DFT results

GGA-PBEsol run on TiO2/HfO2 superlattice (rutile phase, (100) stacking), 7 and 1 cation planes in turn, stress-free, space group P2, the ideal rutile cell's axes (remark: not checked against measurements; the rutile cell can't hold a distortion that may lower it; functionals disagree on whether it's polar; the cell is polar, so this may be a frozen ferroelectric's response; undoped rutile TiO2 comes out much too soft) finished: ionic polarization from formal charges = 16.2 μC/cm²
r2SCAN+rVV10 run on (P, N) co-doped rutile TiO2 with 1 P replacing Ti and 1 N replacing O in 16 formula units, lowest arrangement found, stress-free, space group Cm, the ideal rutile cell's axes a ≤ b (remark: not checked against measurements; the rutile cell is partly reconstructed; the rutile cell can't hold a distortion that may lower it; the cell is polar, so this may be a frozen ferroelectric's response; undoped rutile TiO2 comes out much too soft; includes local shifts around the defects) finished: ionic polarization from formal charges = 32.0 μC/cm²